crystal & space group & system & functional & result \\
\hline
RuPdAs & No. 216 & - & DFT-PBEsol & elastic stiffness coefficient c44 62.31 GPa; ν (Hill average) 0.329; isotropic aggregate VP 5.512 km s⁻¹; polycrystalline transverse sound velocity 2.782 km s⁻¹; θD^el 372.1 K \\
MnRuBr6 & No. 12 & -0.8% biaxial strain in the (010) plane & rev-vdW-DF2 & average volume per atom 25.9 Å³ per atom \\
NaMg5 & No. 191 & - & DFT (r2SCAN) & elastic stiffness coefficient c33 73.13 GPa; elastic stiffness coefficient c44 21.45 GPa; ν (Hill average) 0.191; isotropic aggregate VP 6.113 km s⁻¹; polycrystalline transverse sound velocity 3.779 km s⁻¹; θD^el 414.1 K \\
AgNa4Cl5 & No. 71 & - & PET-OMAD-S+D3(BJ) (machine-learned potential) & Voigt–Reuss–Hill shear modulus 16.30 GPa; Hill-averaged Young's modulus 42.43 GPa; ν (Hill average) 0.301; isotropic aggregate VP 4.330 km s⁻¹; polycrystalline transverse sound velocity 2.309 km s⁻¹; θD^el 280.7 K \\
TiNbCo3Al3 & No. 25 & - & PET-OMat-S (machine-learned potential) & average volume per atom 13.8 Å³ per atom \\
Mo6C5 & C2/m & - & SG4 & average volume per atom 11.0 Å³ per atom \\
MnFe2Si & No. 225 & -2% biaxial strain in the (001) plane & DFT (LDA) & atomic orbital magnetic moment (most magnetic element) 0.012 μB; strain energy 2.390 meV per atom; average in-plane stress (tensile positive) -2.794 GPa \\
ScP (scandium phosphide) & No. 194 & - & DFT-PBEsol & electronic density of states near the Fermi level (within about 0.2 eV) 0.176 states/eV per atom; average Fermi velocity 5.041 10⁵ m/s \\